DFT results

RPBE ΔSCF on r²SCAN+rVV10 geometries run on 1 ML H(fcc)/Ru(0001), C atom (in C2H7N, which has no bond to the surface; bonded to 3 H and N; one of 2 alike) of reacted Sn(NMe2)4 (split into C6H18N3Sn (on Ru) and C2H7N (with H from the slab, with no bond to the surface)), coverage 0.99 per nm² (remark: its lab check passed, but had no case like this; other products may be lower; a charge-transfer final state, so the main line may lie higher) finished: binding energy E_b of the carbon 1s level with respect to the Fermi energy after calibration to one experimental line = 285.40 eV
PBEsol ΔSCF on r²SCAN+rVV10 geometries run on dehydrated amorphous SiO2 with strained, exposed Si sites and 1.4 free OH/nm², C atom (bonded to 3 H and C; 1.8 Å below the adsorbate-free surface's top heavy atom) of intact adsorbed Hf(MeCp)2Me(OMe), coverage 0.69 per nm² (remark: its lab check passed, but had no case like this; one small patch, and a learned potential made the glass; the surface is metastable, as it has a lower form) finished: C 1s XPS peak position on a binding-energy scale zeroed at the adsorbate-free surface's vacuum level and calibrated with one measured line = 289.76 eV
RPBE ΔSCF on r²SCAN+rVV10 geometries run on bare Mo(110), C atom (bonded to 3 H and C; one of 2 alike) of intact adsorbed tricarbonyl(2,3-dimethylbutadiene)ruthenium, coverage 0.89 per nm² (remark: its lab check passed, but had no case like this; at best metastable, as a reacted form is lower; a charge-transfer final state, so the main line may lie higher) finished: binding energy E_b of the carbon 1s level with respect to the Fermi energy after calibration to one experimental line = 285.12 eV
r²SCAN ΔSCF on r²SCAN+rVV10 geometries run on hydroxylated monoclinic HfO2(-111), with 2.3 terminal OH and 2.3 bridging OH per nm², C atom (bonded to H, 2 C and Mg, and to Hf of the surface) of intact adsorbed MgCp2, coverage 0.76 per nm² (remark: its lab check passed, but had no case like this; partly dissociated, with a bond stretched by over 18%) finished: C 1s XPS peak position on a binding-energy scale zeroed at the adsorbate-free surface's vacuum level and calibrated with one measured line = 288.47 eV